First-principles data

DFT-r2SCAN predicts that BaSr3SnGe3 in Pmm2 has a density of 4.840 g/cc, an average nearest-neighbor distance ⟨d_NN⟩ of 3.037 Å, a cell parameter a of 4.325 Å, a unit-cell parameter b of 4.955 Å, a c of 11.79 Å and a mean distance between the tin site and the 2 closest atoms of 2.768 Å. DFT-r2SCAN predicts that BaSrI4 in R-3m has a density of 4.442 g/cc, an average nearest-neighbor distance ⟨d_NN⟩ of 3.494 Å, a cell parameter a of 5.797 Å, a c of 28.23 Å and an average distance between I and its 4 nearest neighbours of 3.544 Å. DFT-r2SCAN gives Ta2VN3 in P-62c, hexagonal a density of 11.78 g/cc, an average nearest-neighbor distance ⟨d_NN⟩ of 2.050 Å, a cell parameter a of 5.119 Å, a c of 5.651 Å and a mean distance between the vanadium site and the 6 closest atoms of 2.115 Å. DFT-r2SCAN gives Cs2POF5 in I4mm, tetragonal a density of 3.842 g/cc, an average nearest-neighbor distance ⟨d_NN⟩ of 1.974 Å, a cell parameter a of 6.126 Å, a c of 9.394 Å and a mean distance between the phosphorus site and the 6 closest atoms of 1.662 Å. HSE06+D3 predicts that H5NI2 in Imm2, orthorhombic has a density of 2.850 g/cc, an average nearest-neighbor distance ⟨d_NN⟩ of 1.360 Å, a cell parameter a of 6.374 Å, a unit-cell parameter b of 6.347 Å, a c of 7.858 Å and an average distance from the I site to its first coordination shell of 2.028 Å. DFT-r2SCAN gives Ba3Bi2O8 in R-3m, rhombohedral a density of 6.586 g/cc, an average nearest-neighbor distance ⟨d_NN⟩ of 2.131 Å, a cell parameter a of 6.214 Å, a c of 21.66 Å and a mean distance between the bismuth site and the 4 closest atoms of 1.993 Å. DFT-r2SCAN predicts that Ac3LuO4Se2 in Cm, monoclinic has a density of 8.333 g/cc, an average nearest-neighbor distance ⟨d_NN⟩ of 2.511 Å, a cell parameter a of 16.19 Å, a unit-cell parameter b of 4.132 Å, a c of 7.148 Å and a conventional unit-cell parameter β of 116.0 degrees. DFT-r2SCAN predicts that SnSi4O9 in C2, monoclinic has a density of 3.988 g/cc, an average nearest-neighbor distance ⟨d_NN⟩ of 1.675 Å, a cell parameter a of 7.079 Å, a unit-cell parameter b of 11.11 Å, a c of 4.349 Å and a conventional unit-cell parameter β of 114.1 degrees. DFT-PBEsol gives germanium monosulfide in P213, cubic a density of 4.550 g/cc, an average nearest-neighbor distance ⟨d_NN⟩ of 2.627 Å, a cell parameter a of 5.346 Å and a mean distance between the sulfur site and the 3 closest atoms of 2.627 Å. Experimentally, GeS (amorphous) has a density of 3.31 g/cm³ (red-brown form, specific gravity). DFT-HSE06 predicts that CaGeP2O8 in C2/m, monoclinic has a density of 3.594 g/cc, an average nearest-neighbor distance ⟨d_NN⟩ of 1.619 Å, a cell parameter a of 7.797 Å, a unit-cell parameter b of 5.100 Å, a c of 7.038 Å and a conventional unit-cell parameter β of 92.13 degrees. DFT-r2SCAN gives Ga4AlP2Bi3 in Cm, monoclinic a density of 6.188 g/cc, an average nearest-neighbor distance ⟨d_NN⟩ of 2.519 Å, a cell parameter a of 13.93 Å, a unit-cell parameter b of 4.227 Å, a c of 10.40 Å and a conventional unit-cell parameter β of 119.3 degrees. DFT-r2SCAN predicts that TiAg2In in P4mm, tetragonal has a density of 8.633 g/cc, an average nearest-neighbor distance ⟨d_NN⟩ of 2.896 Å, a cell parameter a of 3.010 Å, a c of 8.036 Å and a mean distance between the titanium site and the 12 closest atoms of 2.941 Å. DFT-r2SCAN predicts that indium sulfide in I41md, tetragonal has a density of 3.512 g/cc, an average nearest-neighbor distance ⟨d_NN⟩ of 2.437 Å, a cell parameter a of 7.292 Å, a c of 11.59 Å and a mean distance between the indium site and the 4 closest atoms of 2.491 Å. As measured, In2S3 (β, I41/amd) has a density of 4.613 g/cm³ (single crystal). DFT-r2SCAN gives Y2RuZn2 in I4/mmm, tetragonal a density of 6.781 g/cc, an average nearest-neighbor distance ⟨d_NN⟩ of 2.816 Å, a cell parameter a of 3.398 Å, a c of 17.37 Å and a mean distance between the yttrium site and the 14 closest atoms of 3.188 Å. DFT-r2SCAN gives YZrFeAl3 in R3m a density of 4.816 g/cc, an average nearest-neighbor distance ⟨d_NN⟩ of 2.799 Å, a cell parameter a of 5.413 Å, a c of 12.92 Å and a mean distance between the yttrium site and the 16 closest atoms of 3.183 Å. DFT-r2SCAN predicts that Sr2SF2 in I4/mmm, tetragonal has a density of 4.185 g/cc, an average nearest-neighbor distance ⟨d_NN⟩ of 2.606 Å, a cell parameter a of 3.895 Å, a c of 12.83 Å and an average distance between Sr and its 4 nearest neighbours of 2.444 Å. DFT-r2SCAN gives Hf2ZrVN4 in Pmmm a density of 10.22 g/cc, an average nearest-neighbor distance ⟨d_NN⟩ of 2.219 Å, a cell parameter a of 3.194 Å, a unit-cell parameter b of 4.489 Å, a c of 6.289 Å and a mean distance between the vanadium site and the 6 closest atoms of 2.220 Å. DFT-r2SCAN gives Pd6InSn in Fm-3m, cubic a density of 11.32 g/cc, an average nearest-neighbor distance ⟨d_NN⟩ of 2.828 Å, a cell parameter a of 7.999 Å and a mean distance between the palladium site and the 12 closest atoms of 2.828 Å. DFT-r2SCAN predicts that W3Ru in Fm-3m has a density of 17.51 g/cc, an average nearest-neighbor distance ⟨d_NN⟩ of 2.719 Å, a cell parameter a of 6.279 Å and a mean distance between the tungsten site and the 8 closest atoms of 2.719 Å. DFT-r2SCAN gives ScSi2TaO8 in I-4m2, tetragonal a density of 5.481 g/cc, an average nearest-neighbor distance ⟨d_NN⟩ of 1.696 Å, a cell parameter a of 6.485 Å, a c of 5.908 Å and a mean distance between the scandium site and the 8 closest atoms of 2.195 Å. DFT-PBEsol gives MgLaAg2Al in I-4m2 a density of 6.122 g/cc, an average nearest-neighbor distance ⟨d_NN⟩ of 2.817 Å, a cell parameter a of 4.311 Å, a c of 11.85 Å and a mean distance between the silver site and the 5 closest atoms of 2.693 Å. DFT-r2SCAN gives BaLaNi2Sb2 in P-3m1 a density of 6.789 g/cc, an average nearest-neighbor distance ⟨d_NN⟩ of 2.827 Å, a cell parameter a of 4.395 Å, a c of 9.315 Å and a mean distance between the antimony site and the 3 closest atoms of 2.542 Å. DFT-r2SCAN gives Ti2NbPt in Fm-3m, cubic a density of 10.04 g/cc, an average nearest-neighbor distance ⟨d_NN⟩ of 2.742 Å, a cell parameter a of 6.332 Å and a mean distance between the platinum site and the 8 closest atoms of 2.742 Å. DFT-r2SCAN gives TiCrSn2O8 in Immm, orthorhombic a density of 5.842 g/cc, an average nearest-neighbor distance ⟨d_NN⟩ of 1.950 Å, a cell parameter a of 6.155 Å, a unit-cell parameter b of 6.530 Å, a c of 6.581 Å and an average distance between Cr and its 6 nearest neighbours of 1.939 Å.